DFT results

crystal; system; method; remark; mean defect-induced chemical shift of the nitrogen 1s binding energy (initial state, 2 atoms, lower-valued of 2 environments at 3.2 Å from the defect centre) [eV]; defect-induced initial-state N 1s binding-energy shift for one atom 3.2 Å from the defect center (higher-valued of 2 site types at that distance) [eV]; defect-induced N 1s core-level binding energy shift (initial-state approximation, mean of 3 atoms at 3.3 Å from the defect centre) [eV]; initial-state Ga 2p binding energy shift due to the defect, for a single atom 3.3 Å from the defect centre [eV]; initial-state N 1s binding energy shift due to the defect, for a single atom 3.4 Å from the defect centre [eV]
SiO2/GaN (polar faces); "N vacancy (charge -1; 5.9 Å into the GaN from the interface at the N face (000-1) of GaN; nearest its centre are Ga at 1.8 Å, Ga at 1.8 Å and Ga at 1.8 Å) in a stack"; PBEsol on HSE06 geometries; "atoms' shifts narrowly missed their lab check; one small model of the interface"; -0.46; -0.41; -0.48; -0.38; -0.63